DFT results

Within r2SCAN, the RaSr2F6 (100) surface (I4/mmm, tetragonal) (film 6.3 angstroms in thickness) is found to have an ionization potential (IP) of 6.5 eV.
Within r2SCAN+D3(BJ), a two-dimensional structure of ordered NiSe1.5S0.5 (C2/m, monoclinic) (thickness 1 layer) is found to have an ionization potential (IP) of 5.2 eV.
the Rb2RuCl5Br (100) surface (I4mm, tetragonal) (film 7.0 angstroms in thickness) was studied in r2SCAN, where its ionization potential (IP) equals 6.1 eV.
A two-dimensional structure of GeBiTe3 (P-31m, trigonal) (thickness 1 layer) was studied in rVV10, where its ionization potential (IP) equals 5.4 eV.
the InAl2NP2 (100) surface (Imm2, orthorhombic) (film 7.5 angstroms in thickness) was studied in PBEsol, where its ionization potential (IP) equals 5.6 eV.
A sheet of WSSe (Pm) (1 layer) was studied in rev-vdW-DF2, where its ionization potential (IP) equals 5.6 eV.
The (101) surface of RbCaCl3 (rubidium calcium chloride) (P4/mbm, tetragonal) (film 8.7 angstroms in thickness) was studied in PBEsol, where its ionization potential (IP) equals 7.1 eV.
Within r2SCAN, the (100) surface of InGa4Sb5 (Imm2) (8.8 Å film) is found to have an ionization potential (IP) of 4.8 eV.
Within LDA, a two-dimensional structure of SiBiTe3 is found to have an ionization potential (IP) of 5.6 eV.
A sheet of Sn2PtSe6 (C2/m) (2 layers) was studied in r2SCAN+rVV10, where its ionization potential (IP) equals 5.9 eV.
Within HSEsol+SOC, a two-dimensional structure of TiGeTe6 (C2/m, monoclinic) (thickness 1 layer) is found to have an ionization potential (IP) of 5.0 eV.
The (001) surface of InP (indium phosphide) (P42/mnm, tetragonal) (film 6.2 angstroms in thickness) was studied in HISS, where its ionization potential (IP) equals 5.7 eV. In experiments on InP (phase not stated), the ionisation energy is 5.69 eV (photothreshold).
The (110) surface of La3CuO6 (P2/m) (9.5 Å film) was studied in LDA, where its ionization potential (IP) equals 5.4 eV.
the ullmannite-type IrBiSe (001) surface (film 9.4 angstroms in thickness) was studied in HSE12s+SOC, where its ionization potential (IP) equals 4.8 eV.
the perovskite strontium hafnium sulfide (100) surface (film 14.1 angstroms in thickness) was studied in rVV10, where its ionization potential (IP) equals 6.2 eV.
the ordered PbSe0.5Te0.5 (110) surface (I41/amd, tetragonal) (film 8.9 angstroms in thickness) was studied in PBEsol, where its ionization potential (IP) equals 4.8 eV.